Q: What does r²SCAN give for HfZr2CrN4 [C2] (on the lattice of HfZr2TiN4)?
A: The electronic density of states near the Fermi level (within about 0.4 eV) is 0.339 states/eV per atom, the spin polarization ratio near the Fermi energy is 14.85 % and the largest single-site spin moment (m_max) is 2.780 μB.

Task: estimate the DFT-LDA result for monoclinic Ni7PdAl4 [No. 6].
Answer: electronic density of states near the Fermi level (within about 0.4 eV) 0.577 states/eV per atom

Task: estimate the rev-vdW-DF2 result for monoclinic CuP2MoSe6 [No. 12].
Answer: electronic density of states near the Fermi level (within about 0.4 eV) 0.497 states/eV per atom, spin polarization ratio near the Fermi energy -0.20 %, largest single-site spin moment (m_max) 0.196 μB and energy relative to the C2 ordering -12.63 meV atom⁻¹

Q: What does rVV10 give for trigonal ZrCr2Se8 [No. 164] (using the ZrMo2Se8 cell parameters)?
A: The electronic density of states near the Fermi level (within about 0.4 eV) is 0.782 states/eV per atom.

Task: estimate the HISS result for orthorhombic NbCuNi [No. 28].
Answer: electronic density of states near the Fermi level (within about 0.4 eV) 0.911 states/eV per atom

Task: estimate the optPBE-vdW result for orthorhombic CrPSiO [No. 26] (UUDD spin arrangement).
Answer: electronic density of states near the Fermi level (within about 0.4 eV) 0.315 states/eV per atom, largest single-site spin moment (m_max) 3.797 μB and energy relative to the ferromagnetically initialized state -107.3 meV per Cr atom

Task: estimate the LDA+SOC result for tetragonal UPd2Si2 [No. 139] (+3.6% (001) biaxial strain, out-of-plane dimension fixed).
Answer: electronic density of states near the Fermi level (within about 0.4 eV) 1.466 states/eV per atom, largest single-site spin moment (m_max) 1.530 μB and maximum on-site orbital magnetic moment (absolute value) 2.750 μB
Experimentally, unstrained UPd2Si2 (ThCr2Si2 type, I4/mmm) has an ordered moment of 2 μB (for U).

Task: estimate the revTPSS result for monoclinic HfTi3Se8 [No. 12] (at 2 GPa).
Answer: electronic density of states near the Fermi level (within about 0.4 eV) 0.262 states/eV per atom

Q: What does r²SCAN give for tetragonal Y6Ir4AgAu [No. 139] (using the Y6Cu4AgAu cell parameters)?
A: The electronic density of states near the Fermi level (within about 0.4 eV) is 0.564 states/eV per atom, the G_VRH is 35.42 GPa, the modulus of elasticity (Hill average) is 94.90 GPa, the c11 is 153.9 GPa, the c12 is 79.50 GPa and the c13 is 73.09 GPa.

Q: What does r²SCAN give for trigonal IrCoCu2Al6 [No. 164] (P-3m1 ordered phase, 0% dissimilar pairs)?
A: The electronic density of states near the Fermi level (within about 0.4 eV) is 0.267 states/eV per atom and the energy relative to the P3m1 ordering is -1.388 meV atom⁻¹.

Q: What does GGA-PBEsol give for orthorhombic TiVO4 [No. 26] (under biaxial strain of +1.5% in the (001) plane)?
A: The electronic density of states near the Fermi level (within about 0.4 eV) is 0.234 states/eV per atom, the spin polarization ratio near the Fermi energy is 70.11 %, the largest single-site spin moment (m_max) is 0.967 μB, the energy difference ΔE with respect to the unstrained lattice is 3.813 meV atom⁻¹ and the average in-plane stress (σ_xx + σ_yy)/2 (tensile > 0) is 2.724 GPa.

Task: estimate the OFR2 result for orthorhombic SrCu2O3 [No. 59] (at 10 GPa).
Answer: electronic density of states near the Fermi level (within about 0.4 eV) 0.292 states/eV per atom